First-principles data

Calculations on detachment of C2H5 from surface-bound Al(C2H5), with both C2H5 and Al staying adsorbed, on Al/Rh-terminated RhAl(110) with harmonic transition-state theory on optB88-vdW//rev-vdW-DF2 (remark: the same calculation in rev-vdW-DF2 missed its lab check on barriers) yield a log10 kf(200 °C) in s⁻¹ of -2.1, a log10 kf(300 °C) in s⁻¹ of 0.4, a log10 kf(400 °C) in s⁻¹ of 2.1 and a log10 of the site-normalized backward rate constant in s⁻¹ at unit coverages, 300 °C of 8.6.

With harmonic transition-state theory on r2SCAN+rVV10//rev-vdW-DF2, we obtain for Mo(N(CH3)2)2* → Mo(N(CH3)2)* + N(CH3)2* on the Mo(110) surface (remark: the same calculation in rev-vdW-DF2 missed its lab check on barriers) a log10 kf(200 °C) in s⁻¹ of 2.8, a log10 kf(300 °C) in s⁻¹ of 4.7, a log10 kf(400 °C) in s⁻¹ of 5.9 and a log10 of the site-normalized backward rate constant in s⁻¹ at unit coverages, 300 °C of 9.3.

With scalar-relativistic LDA, we obtain for an isolated pair of neutral Al and Pd atoms (lowest electronic state found, head-on collision, by centre-of-mass energy) (remark: not checked against measurements) a distance of closest approach r0 at E = 1 eV of 1.621 angstrom, a distance of closest approach r0 at E = 3 eV of 1.555 angstrom, a distance of closest approach r0 at E = 10 eV of 1.413 angstrom, a distance of closest approach r0 at E = 30 eV of 1.224 angstrom, a distance of closest approach r0 at E = 100 eV of 0.988 angstrom and a distance of closest approach r0 at E = 300 eV of 0.753 angstrom.

Calculations on the elementary step CNC(CH3)NC* + * → CH3CNC* + CN* on Ru(0001) with r2SCAN+rVV10//rev-vdW-DF2 (remark: the same calculation in rev-vdW-DF2 missed its lab check) yield an activation energy from the adsorbed reactant of 1.28 eV.

Calculations on graphene-supported Ru_4 cluster (lowest form found, unreacted with the surface) with rev-vdW-DF2 (remark: the same calculation in r2SCAN+rVV10 missed its lab check) yield an energy gain per atom on clustering of isolated adatoms (positive if clustering is favorable) of 1.85 eV, an energy cost of splitting off one atom as an isolated adatom of 2.81 eV, a formation energy per metal atom (reference: bulk metal) of 3.48 eV, a mean adsorption energy per atom relative to free atoms (positive = exothermic) of 3.68 eV and a ΔE of fission into supported clusters of size 2 and 2 of 3.84 eV.

Calculations on hexagonal Sn3Zr5S (space group P63/mcm) (r2SCAN structure) with DFT-r2SCAN yield a ballistic-limit conductance per cross-sectional area, current crossing the (0001) plane of 0.330 ×10¹⁵ S/m², a ballistic-limit conductance per cross-sectional area, current crossing the (10-10) plane of 0.187 ×10¹⁵ S/m², a ballistic-limit conductance per cross-sectional area, current crossing the (11-20) plane of 0.193 ×10¹⁵ S/m² and a ballistic-limit conductance per cross-sectional area, current crossing the (10-11) plane of 0.293 ×10¹⁵ S/m².

Calculations on gaseous GeCl3(NC4H8) (name: trichloro(pyrrolidino)germane) with r2SCAN-D4//ωB97X-D3(BJ) (remark: not checked against measurements) yield an ionisation energy (vertical) of 8.78 eV, a first adiabatic ionization energy of 7.91 eV, an adiabatic electron affinity (AEA) of 1.54 eV and an anion VDE of 3.12 eV.

Calculations on single Rh atom on freestanding pristine monolayer 1T-TiS2 with RPBE on r2SCAN+rVV10 geometries (remark: not checked against measurements) yield a permeation barrier across the sheet, referenced to the landing site of 1.68 eV.

With RPBE//rev-vdW-DF2, we obtain for CCHCHCHCO/Rh(111) (remark: the same calculation in rev-vdW-DF2 missed its lab check) a ΔE_form with CH4, H2O and H2 gases as the energy reference of 7.17 eV.

With ωB97X-D3(BJ), we obtain for gaseous MoBr2(CO)2⁺ (doublet, cation of: dibromodicarbonylmolybdenum) a zero point energy (ZPE) of 0.488 eV, a lowest normal-mode frequency (harmonic) of 14 1/cm and a highest harmonic vibrational frequency of 2273 1/cm.

Calculations on base-centered orthorhombic (BCO) NiTi (r2SCAN structure, axes a < c < b) with r2SCAN + Boltzmann transport with a constant relaxation time (remark: this method missed its lab check on Hall coefficients for a constant mean free path) yield a low-field Hall coefficient R0 for H ∥ a at T = 295 K of -7.11 ×10⁻¹⁰ m³/C, a low-field ordinary Hall constant at 295 K for a field applied along the b direction (positive if hole-like) of 2.04 ×10⁻¹⁰ m³/C, an ordinary Hall coefficient R0 in the low-field limit (T = 295 K, H ∥ c, negative for electrons) of -4.40 ×10⁻¹⁰ m³/C and an ordinary Hall coefficient R0 in the weak-field limit at 295 K, averaged over directions (negative for electron-like carriers) of -3.15 ×10⁻¹⁰ m³/C.

With r2SCAN ΔSCF, we obtain for the complex formed by an Al substitutional on Hf and a F substitutional on O in monoclinic ZrHfO4 (space group Pc) (polar orthorhombic phase, Hf and Zr in alternate (001) planes, charge 0, on the O site with 2 Hf at 2.04 to 2.13 Å and 1 Zr at 2.17 Å, atom: F with 1 Al at 1.99 Å, 1 Hf at 2.39 Å, 1 Zr at 2.44 Å and 1 O at 2.54 Å, part of the defect) (remark: such values missed their lab check, which had only other elements) a ΔEB(F 1s) relative to F_O (q = +1) of -0.81 eV, a F 1s BE shift due to initial-state effects, relative to the F-on-O defect at q = +1 of -0.82 eV and a core-hole screening contribution to the F 1s binding-energy shift with respect to substitutional F_O with charge +1 of 0.01 eV.

Calculations on Heusler InCu2Lu (space group Fm-3m) with RPBE + Boltzmann transport (remark: the same calculation in r2SCAN missed its lab check) yield an electron-phonon resistivity ρe-ph at T = 295 K of 15.0 μΩ-cm, an electron-phonon resistivity ρe-ph at T = 373 K of 19.1 μΩ-cm and an electron-phonon resistivity ρe-ph at T = 673 K of 34.0 μΩ-cm.

With r2SCAN-D4//ωB97X-D3(BJ), we obtain for the O⁻ + ZrH2⁺ ion-pair channel of gas-phase Zr(O)H2 under electron impact (remark: not checked against measurements) a minimum energy thermochemically required for the reaction at 0 K of 13.52 eV.

With ωB97X-D3(BJ), we obtain for the product-complex minimum on the gas-phase potential energy surface for the protolysis Pt(CH2CHCH2)2 + HCOOH → Pt(CH2CHCH2)(HCOO) + CH3CHCH2 (singlet) a relative entropy at 298 K and 1 bar (vs. separated reactants) of -149.2 J/(mol K) and a sum of Hirshfeld charges on the atoms of the first reactant of 0.42 e.

With ωB97M-V//ωB97X-D3(BJ), we obtain for gaseous SrH (name: strontium monohydride) a cation energy change on optimisation from the neutral molecule's geometry of -0.05 eV and a change in anion energy upon geometry optimization from the neutral structure of -0.03 eV.